First-principles data

compound & symmetry & system & method & remark & result \\
\hline
Cu$_7$Rh$_3$(110) surface & C2/m, no. 12 & 3.5 Å film & PBEsol & - & γ$_{surf}$ 2.20 J/m² \\
ZrHf$_4$Se$_{10}$ & C2/m, no. 12 & - & HSE06+D3 & - & computed bandgap energy 1.10 eV \\
ZnPt$_4$Mg$_3$ & I4/mmm, no. 139 & - & HSE06 & - & density of states within about 0.4 eV of the Fermi energy 0.202 states/eV per atom \\
CoAs$_2$O$_6$(10$\bar{1}$1) surface & P$\bar{3}$1m, no. 162 & 9.1 Å film & EV93 & not the ground state & VBM depth below vacuum 5.94 eV \\